DFT results

## reaction Ir(MeCp)(chd)* → Ir(chd)* + (MeCp)* on Ir(211) precovered with 7.7 CO per nm², 1.82 nm² cell, chd: 1,3-cyclohexadiene
rev-vdW-DF2 results
remark: this method missed its lab check on clean surfaces' barriers; an adsorbate's ring lies on the surface, and has nearly left its metal
activation barrier from the adsorbed reactant: 0.16 eV

## zircon-type ZrSiO₄, H interstitial defect, charge 0, spin 1/2, about C1 symmetry, nucleus: H with 1 O at 0.99 Å and 1 Zr at 2.53 Å, part of the defect, 2.53 Å from the atom with the most spin
DD-PBE0 on HSE06 geometries results
remark: this charge is never the stable one
isotropic ¹H hyperfine coupling a: 6.49 MHz
axial ¹H hyperfine coupling b (A∥ = a + 2b): 4.77 MHz
net spin on the atom (in its Voronoi cell): 0.020 electrons